Simulation summary

TmLuS2Br2 (Pmm2)
functional: r²SCAN+rVV10 shifted to the HSE06 gap
refractive index at long wavelengths: 2.13
electronic permittivity: 4.52
refractive index at 589 nm: 2.21
birefringence at long wavelengths: 0.112
birefringence at 589 nm: 0.146
Abbe number: 20

orthorhombic AlCdF6Na (Pnma, no. 62)
functional: r²SCAN
field gradient Vzz (Na): 0.61 ×10²¹ V/m²
field gradient's asymmetry (Na): 0.57
quadrupole coupling size (Na): 1.53 MHz
highest NQR line (Na): 0.806 MHz
field gradient Vzz (Cd): 3.55 ×10²¹ V/m²
field gradient's asymmetry (Cd): 0.93

monoclinic Cl3CsLiTl (P21/m, no. 11)
functional: r²SCAN+rVV10
field gradient Vzz (Cs): -5.38 ×10²¹ V/m²
field gradient's asymmetry (Cs): 0.24
quadrupole coupling size (Cs): 0.446 MHz
highest NQR line (Cs): 0.095 MHz
field gradient Vzz (Li): 0.075 ×10²¹ V/m²
field gradient's asymmetry (Li): 0.75

orthorhombic Cu2GeSe4Sr (Ama2, no. 40)
functional: r²SCAN
band centre from the valence band top (filled shells, Se 4p): -3.43 eV

triclinic C24H34CoN2O10 (P-1, no. 2)
functional: r²SCAN+rVV10
bulk modulus: 18 GPa

monoclinic Br12Ca5Mg (C2/m, no. 12)
functional: r²SCAN+rVV10
hole density of states mass: 1.6 m_e
effective density of valence states at 300 K: 5.1e+19 per cm³
distance to the next valence band: 0.29 eV

orthorhombic BrO2Ta (Cmcm, no. 63)
functional: HSE06
calculated least direct gap: 2.84 eV
calculated band gap with spin-orbit coupling: 2.75 eV
calculated least direct gap with spin-orbit coupling: 2.75 eV

hexagonal Al5O8 (P63mc, no. 186)
functional: r²SCAN
resistivity times mean free path along worst axis: 118 ×10⁻¹⁶ Ω m²
spin polarisation of current: -100 %

hexagonal Bi2CrZr6 (P-62m, no. 189)
functional: r²SCAN
magnetisation: 0.16 T
spin polarisation at Fermi level: 21 %

Co3CrO8 (Cc)
functional: HSE06
sizes of the largest moments within atomic spheres (Cr): 1.71 μB
sizes of the largest moments within atomic spheres (Co): 1.04 μB
sizes of the largest moments within atomic spheres (O): 0.11 μB

orthorhombic AuHf5Rh6 (Immm, no. 71)
functional: r²SCAN
calculated band gap with spin-orbit coupling: 0.00 eV

cubic Br6Fr2TlY (Fm-3m, no. 225)
functional: r²SCAN+rVV10
highest NQR line (Br): 33.1 MHz